crystal	space group	theory	result
Li$_2$Ag$_2$MgCl$_6$	C2/m, #12	DFT-r2SCAN	number of 4d electrons per silver atom in filled states 9.9; centroid of the occupied Ag 4d PDOS (E$_{VBM}$ = 0) -1.61 eV; number of 3p electrons per chlorine atom in filled states 5.7; centroid of the occupied Cl 3p PDOS (E$_{VBM}$ = 0) -2.66 eV
CuTaS$_2$	P6$_3$mc, #186	DFT-r2SCAN	number of 3d electrons per copper atom in filled states 9.7; band center ε_3d − E$_F$ of occupied Cu states -3.76 eV; number of 5d electrons per tantalum atom in filled states 4.1; band center ε_5d − E$_F$ of occupied Ta states -4.37 eV; number of 3p electrons per sulfur atom in filled states 4.6; band center ε_3p − E$_F$ of occupied S states -5.99 eV
V$_2$IrC	P6$_3$/mmc, #194	DFT-r2SCAN	number of 3d electrons per vanadium atom in filled states 3.9; band center ε_3d − E$_F$ of occupied V states -2.90 eV; number of 5d electrons per iridium atom in filled states 7.8; band center ε_5d − E$_F$ of occupied Ir states -3.46 eV; number of 2p electrons per carbon atom in filled states 3.3; band center ε_2p − E$_F$ of occupied C states -4.79 eV
YbFe2Si2	I4/mmm	DFT-r2SCAN	number of 5d electrons per ytterbium atom in filled states 2.3; band center ε_5d − E$_F$ of occupied Yb states -3.87 eV; number of 4f electrons per ytterbium atom in filled states 13.5; band center ε_4f − E$_F$ of occupied Yb states -0.72 eV; number of 3d electrons per iron atom in filled states 6.8; band center ε_3d − E$_F$ of occupied Fe states -2.59 eV
YbSbI$_6$	C2, #5	r2SCAN+rVV10	number of 5p electrons per iodine atom in filled states 5.2; band center ε_5p − E$_F$ of occupied I states -1.69 eV
SrCaNiGa	R3m, #160	r2SCAN+rVV10	number of 3d electrons per nickel atom in filled states 9.0; band center ε_3d − E$_F$ of occupied Ni states -1.70 eV; number of 4s electrons per gallium atom in filled states 1.6; band center ε_4s − E$_F$ of occupied Ga states -6.41 eV; number of 4p electrons per gallium atom in filled states 2.9; band center ε_4p − E$_F$ of occupied Ga states -2.14 eV
TaMo$_2$B$_4$	Immm, #71	DFT-r2SCAN	number of 5d electrons per tantalum atom in filled states 3.9; band center ε_5d − E$_F$ of occupied Ta states -4.87 eV; number of 4d electrons per molybdenum atom in filled states 5.1; band center ε_4d − E$_F$ of occupied Mo states -3.80 eV; number of 2p electrons per boron atom in filled states 2.5; band center ε_2p − E$_F$ of occupied B states -5.98 eV
RbK2Gd(AsO4)2	P-3m1	DFT-r2SCAN	number of 4p electrons per rubidium atom in filled states 6.0; centroid of the occupied Rb 4p PDOS (E$_{VBM}$ = 0) -8.62 eV; number of 3p electrons per potassium atom in filled states 6.0; centroid of the occupied K 3p PDOS (E$_{VBM}$ = 0) -11.59 eV; number of 5d electrons per gadolinium atom in filled states 1.3; centroid of the occupied Gd 5d PDOS (E$_{VBM}$ = 0) -3.13 eV
CaFe$_2$Ti$_2$(PO$_4$)$_6$	R3, #146	r2SCAN+U	number of 3d electrons per iron atom in filled states 5.6; centroid of the occupied Fe 3d PDOS (E$_{VBM}$ = 0) -5.77 eV; number of 3d electrons per titanium atom in filled states 1.9; centroid of the occupied Ti 3d PDOS (E$_{VBM}$ = 0) -3.91 eV; number of 3p electrons per phosphorus atom in filled states 1.0; centroid of the occupied P 3p PDOS (E$_{VBM}$ = 0) -5.05 eV
Y$_6$Ir$_5$Au	Cmmm, #65	DFT-r2SCAN	number of 4d electrons per yttrium atom in filled states 2.1; band center ε_4d − E$_F$ of occupied Y states -2.89 eV; number of 5d electrons per iridium atom in filled states 8.1; band center ε_5d − E$_F$ of occupied Ir states -2.56 eV; number of 5d electrons per gold atom in filled states 9.6; band center ε_5d − E$_F$ of occupied Au states -5.38 eV
SrGeV$_2$O$_8$	C2/m, #12	DFT-r2SCAN	number of 2p electrons per oxygen atom in filled states 4.9; centroid of the occupied O 2p PDOS (E$_{VBM}$ = 0) -2.15 eV
NBrCl	P-1	r2SCAN+rVV10	number of 2p electrons per nitrogen atom in filled states 3.0; centroid of the occupied N 2p PDOS (E$_{VBM}$ = 0) -5.06 eV; number of 4p electrons per bromine atom in filled states 4.8; centroid of the occupied Br 4p PDOS (E$_{VBM}$ = 0) -1.92 eV; number of 3p electrons per chlorine atom in filled states 5.0; centroid of the occupied Cl 3p PDOS (E$_{VBM}$ = 0) -2.86 eV
NH$_4$Sb$_4$F$_{13}$	I$\bar{4}$, #82	DFT-r2SCAN	number of 2p electrons per nitrogen atom in filled states 4.2; centroid of the occupied N 2p PDOS (E$_{VBM}$ = 0) -6.64 eV; number of 1s electrons per hydrogen atom in filled states 0.4; centroid of the occupied H 1s PDOS (E$_{VBM}$ = 0) -6.65 eV; number of 5s electrons per antimony atom in filled states 1.7; centroid of the occupied Sb 5s PDOS (E$_{VBM}$ = 0) -4.81 eV
ordered Sc$_2$AgGa$_{0.5}$Al$_{0.5}$	R$\bar{3}$m, #166	DFT-r2SCAN	number of 3d electrons per scandium atom in filled states 1.8; band center ε_3d − E$_F$ of occupied Sc states -1.79 eV; number of 4d electrons per silver atom in filled states 9.7; band center ε_4d − E$_F$ of occupied Ag states -5.39 eV; number of 4s electrons per gallium atom in filled states 1.3; band center ε_4s − E$_F$ of occupied Ga states -6.48 eV
C$_{18}$H$_{48}$Ge$_5$	R3, #146	r2SCAN+rVV10	number of 4s electrons per germanium atom in filled states 1.1; centroid of the occupied Ge 4s PDOS (E$_{VBM}$ = 0) -7.59 eV; number of 4p electrons per germanium atom in filled states 2.3; number of 2p electrons per carbon atom in filled states 3.5; centroid of the occupied C 2p PDOS (E$_{VBM}$ = 0) -4.00 eV; number of 1s electrons per hydrogen atom in filled states 0.7
NaLi$_2$CoF$_6$	P1, #1	r2SCAN+U	number of 3d electrons per cobalt atom in filled states 6.6; centroid of the occupied Co 3d PDOS (E$_{VBM}$ = 0) -4.23 eV; number of 2p electrons per fluorine atom in filled states 5.7; centroid of the occupied F 2p PDOS (E$_{VBM}$ = 0) -1.96 eV
UAu$_2$Sn	I4/mmm, #139	DFT-r2SCAN	number of 5s electrons per tin atom in filled states 1.5; band center ε_5s − E$_F$ of occupied Sn states -7.49 eV; number of 5p electrons per tin atom in filled states 2.8; band center ε_5p − E$_F$ of occupied Sn states -3.23 eV
La$_2$WO$_6$	P2$_1$/c, #14	DFT-r2SCAN	number of 2p electrons per oxygen atom in filled states 4.8; centroid of the occupied O 2p PDOS (E$_{VBM}$ = 0) -1.89 eV
PbMgCdF6	P-31c	DFT-r2SCAN	number of 6s electrons per lead atom in filled states 1.9; centroid of the occupied Pb 6s PDOS (E$_{VBM}$ = 0) -4.24 eV; number of 6p electrons per lead atom in filled states 0.6; centroid of the occupied Pb 6p PDOS (E$_{VBM}$ = 0) -3.25 eV; number of 4d electrons per cadmium atom in filled states 9.9; centroid of the occupied Cd 4d PDOS (E$_{VBM}$ = 0) -5.66 eV
La$_3$Pt$_4$In$_2$Ge$_2$	P$\bar{3}$m1, #164	DFT-r2SCAN	number of 4p electrons per germanium atom in filled states 3.0; band center ε_4p − E$_F$ of occupied Ge states -2.60 eV
La$_3$Rh$_2$Ga$_4$	C2/m, #12	DFT-r2SCAN	number of 4s electrons per gallium atom in filled states 1.2; band center ε_4s − E$_F$ of occupied Ga states -6.42 eV; number of 4p electrons per gallium atom in filled states 2.0; band center ε_4p − E$_F$ of occupied Ga states -2.21 eV
NaCu$_2$CmF$_8$	I422, #97	r2SCAN+U	number of 3d electrons per copper atom in filled states 9.1; centroid of the occupied Cu 3d PDOS (E$_{VBM}$ = 0) -3.51 eV; occupation number n_6d per Cm atom 0.9; occupied Cm 6d band center relative to the VBM -4.24 eV; occupation number n_5f per Cm atom 7.1; occupied Cm 5f band center relative to the VBM -0.30 eV
CaPt$_4$Ga$_2$Al	R$\bar{3}$m, #166	DFT-r2SCAN	number of 3p electrons per aluminum atom in filled states 2.1; band center ε_3p − E$_F$ of occupied Al states -5.24 eV
BiMnIn2Se6	C2/c	r2SCAN+rVV10	number of 6s electrons per bismuth atom in filled states 2.0; band center ε_6s − E$_F$ of occupied Bi states -10.31 eV; number of 6p electrons per bismuth atom in filled states 2.3; number of 3d electrons per manganese atom in filled states 5.3; band center ε_3d − E$_F$ of occupied Mn states -3.35 eV; number of 5s electrons per indium atom in filled states 1.0